Computed values

Formula; Space group; System; Theory; Remark; Result
orthorhombic AgAlTe₂; #33; -; DFT-PBEsol; -; bulk modulus K 49 GPa
cubic YAgCuIn; #216; -; WC; without LO-TO splitting; highest-frequency Γ mode without LO–TO splitting 180 cm^-1
rhombohedral MnRuCoGa; #160; at the lattice parameters of MnRuIrGa; DFT-PBEsol; doubtful; net magnetization 0.00 μB per atom
MgBi2O4; C2/m; at 1.5 GPa; DFT-r2SCAN; -; hole conductivity effective mass (directional harmonic mean) 0.916 m0